First-principles data

At the DD-r2SCANH with spin-orbit coupling level, Zn₂SiO₄ (I4̄2d) shows a computed energy gap of 6.48 eV. When Zn2SiO4 (willemite, R-3) is measured, the band gap is 5.4 eV.